- bare monoclinic ZrO2(-111), surface Zr atom (bonded to 6 O, and to Cl of the adsorbate; 1.1 Å below the adsorbate-free surface's top heavy atom; one of 2 alike) beside intact adsorbed AlCl3, coverage 0.75 per nm²: r²SCAN+rVV10 (remark: at best metastable, as a reacted form is lower) shortest Zr–O bond length 2.08 Å, longest Zr–O bond length 2.27 Å, r(Zr_surf–Cl_ads) 2.81 Å